Within GLLB-SC, ordered Zn₀.₂₅Cd₀.₇₅Se₀.₅S₀.₂₅Te₀.₂₅ (Pm) is found to have an electron effective mass of 0.10 electron masses.
Na₂SO₄-V (001) (12.3 Å film) was studied in PBEsol, where its surface energy equals 0.32 J/m².
Within PW91, BaPbSO₅ (Cm) (remark: doubtful) is found to have a hole mass (harmonic mean over directions) of 2.198 m_e.
Within SevenNet-0 (machine-learned potential), ordered Sn₀.₅Si₀.₅O₂ (C222₁) is found to have a volume of 17.8 Å³ per atom.